When the 11 O atoms (those within 4 Å of the defect) at interstitial H (charge -1; as H on metal; nearest metals In at 1.9 Å, In at 2.0 Å, In at 2.9 Å, In at 3.1 Å and In at 3.3 Å) in non-crystalline In-Zn oxide of metal composition In:Zn = 5:1 is calculated with r2SCAN (remark: not checked against measurements; a learned potential made the glass; usually not the lowest form at this charge; includes a lasting rearrangement of the glass; without the cell's charged background, about 0.2 eV higher per unit of positive charge), the mean initial-state chemical shift in O 1s binding energy with respect to the same sites in the defect-free host is 0.04 eV.